crystal  system  theory  remark  N–H bond length in charge state 0 [Å]  ωe of the N-H stretch, charge state 0 [cm^-1]  anharmonic ν(N-H), q = 0 [cm^-1]  harmonic ω(N-D) at charge state 0 [cm^-1]  anharmonic fundamental N–²H stretch wavenumber, charge state 0 [cm^-1]
H-decorated N dangling bond with two Si neighbours near the interface of Si3N4 on the polar surfaces of GaN  depth 2.7 Å in a-Si3N4 from interface 1 with the Ga face (0001) of GaN  r2SCAN  one site in one model; this method missed its lab check  1.024  3275  3048  2393  2272
N on O's site with added H near the interface of amorphous Al2O3 on β-Ga2O3(-201)  at a depth of 1.1 Å inside the β-Ga2O3, measured from interface 1  r2SCAN  one site in one model; this method missed its lab check  1.022  3305  3089  2415  2300